Calculated properties

lead uranium oxide (PbUO<sub>4</sub>) in C2/c was studied in r2SCAN shifted to the HSE06 gap, where its RI at 589 nm (34° from the c axis) equals 2.19, its refractive index along the b axis at 589 nm equals 2.28 and its 589 nm refractive index along an indicatrix axis inclined at 20° to a equals 2.36.
Within DFT (r2SCAN), the Fe-Ni-Pt compound Fe<sub>3</sub>Ni<sub>3</sub>Pt<sub>2</sub> in Pmmm is found to have a ρ × λ (worst axis) of 14.0 ×10⁻¹⁶ Ω m² and a transport spin polarisation of 64 %.
K<sub>3</sub>TeO<sub>4</sub>F in P-43m was studied in r2SCAN+SOC, where its valence-band spin splitting equals 0.00 meV and its magnitude of the conduction-band spin splitting equals 0.00 meV.
the La-Rh-Bi compound La<sub>3</sub>Rh<sub>8</sub>Bi in R3m was studied in DFT (r2SCAN), where its number of 6s electrons per bismuth atom in filled states equals 1.7, its Bi 6s-band center vs. E<sub>F</sub> (occupied states) equals -11.26 eV, its number of 6p electrons per bismuth atom in filled states equals 2.9 and its Bi 6p-band center vs. E<sub>F</sub> (occupied states) equals -4.05 eV.